Crystal, Case, Method, Summed spin population Σρ(Mg) [electrons], Summed spin population Σρ(N) [electrons], Summed spin population Σρ(O) [electrons]
rocksalt MgO, "nitrogen atom occupying an oxygen lattice site (N_{O}), q = 0, S = 1/2, approximately D3d symmetry", PBEsol on HSE06 geometries, 0.06, 0.69, 0.24